First-principles data

According to r²SCAN, ZrRb2Br5I (No. 107) (remark: without LO-TO splitting) has a top optical phonon of 228 cm⁻¹.